Calculated properties

When a homoepitaxial Cu adatom on Cu(100) is calculated with RPBE (remark: the same calculation in r2SCAN+rVV10 missed its lab check on barriers), the hopping diffusion barrier in the easiest direction is 0.514 eV and the barrier for exchange with a surface atom is 0.770 eV. When a single Mo adatom on one pseudomorphic layer of Cu grown on Ru(0001) is calculated with GGA-PBEsol (remark: not checked against measurements; a lower route may have been missed; the adatom is metastable, as it's lower once it enters or rearranges the surface; it may sink or react before it hops; it's partly embedded in the top layer; the added element's arrangement is assumed), the hopping diffusion barrier in the easiest direction is 1.290 eV. When a single Mo adatom on one pseudomorphic layer of Ta grown on W(110) is calculated with r2SCAN+rVV10 (remark: not checked against measurements; the added element's arrangement is assumed), the hopping diffusion barrier in the easiest direction is 0.450 eV.